At the HSE06 hybrid DFT level, Hf15Te10Br2 (Cm) (middle pair) (remark: doubtful: it includes the strain energy of another functional's geometry) shows a pair interaction energy (negative = attractive) of 0.007 eV.
According to r2SCAN+SOC, trigonal Mg2Pb4Se5I (P3m1, trigonal) (pair in the far arrangement) (remark: doubtful: the cells may differ in a second way, such as a distortion that only some of them made, so their differences needn't come from the stated change) has a pair interaction energy (negative = attractive) of -0.174 eV.